Calculated properties

DFT (r2SCAN) run on dolomite-type SrSn(BO3)2 [R-3], at 300 K finished: frequency below which heat is carried (50%) = 67 cm-1, frequency below which heat is carried (90%) = 163 cm-1
DFT (r2SCAN) run on stillwellite-type LaSiBO₅ [P3₁], at a temperature of 300 K finished: frequency below which heat is carried (50%) = 59 cm-1, frequency below which heat is carried (90%) = 416 cm-1